Calculated properties

Task: estimate the MACE-MPA-0 (machine-learned potential) result for rocksalt tin selenide (Fm-3m) (remark: doubtful: it includes the strain energy of another functional's geometry).
Answer: relative energy E_rel (reference: Pnma structure) 4.39 meV/atom

Task: estimate the LDA result for 1T-manganese dioxide (remark: doubtful: it includes the strain energy of another functional's geometry).
Answer: relative energy E_rel (reference: Pnma structure) 64.51 meV/atom

Q: What does RPBE give for lithium tantalate (LiTaO3) (Cmcm) (remark: doubtful: it includes the strain energy of another functional's geometry)?
A: The relative energy E_rel (reference: Pnma structure) is -8.47 meV/atom.

Task: estimate the PBEsol result for calcium fluoride (CaF2) (P42/mnm).
Answer: relative energy E_rel (reference: Pnma structure) 22.52 meV/atom

Q: What does WC give for SrHfO3 (Cmcm) (remark: doubtful: it includes the strain energy of another functional's geometry)?
A: The relative energy E_rel (reference: Pnma structure) is 6.07 meV/atom.

Q: What does WC give for tetragonal SrZrO3 (I4/mcm) (remark: doubtful: it includes the strain energy of another functional's geometry)?
A: The relative energy E_rel (reference: Pnma structure) is 11.45 meV/atom.

Q: What does PW91 give for CaCl2-type vanadium dioxide (Pnnm) (remark: doubtful: it includes the strain energy of another functional's geometry)?
A: The relative energy E_rel (reference: Pnma structure) is 28.44 meV/atom.

Q: What does GFN1-xTB (tight binding) give for nickel monosilicide (NiSi) (P63/mmc)?
A: The relative energy E_rel (reference: Pnma structure) is 76.35 meV/atom.

Task: estimate the MACE-MPA-0 (machine-learned potential) result for platinum monogermanide (PtGe) (P63/mmc).
Answer: relative energy E_rel (reference: Pnma structure) 30.84 meV/atom

Q: What does r²SCAN+rVV10 give for BaCl2 (P-3m1) (remark: doubtful: it includes the strain energy of another functional's geometry)?
A: The relative energy E_rel (reference: Pnma structure) is 179.7 meV/atom.

Task: estimate the PET-OMAD-S (machine-learned potential) result for cubic cesium lead bromide.
Answer: relative energy E_rel (reference: Pnma structure) 24.07 meV/atom

Q: What does PBEsol give for NaMgF3 (Pm-3m)?
A: The relative energy E_rel (reference: Pnma structure) is 41.43 meV/atom.